Calculated properties

## scandium indium sulfide ScInS2 [P63/mmc]
r2SCAN results
ΔEf: -1.54 eV atom⁻¹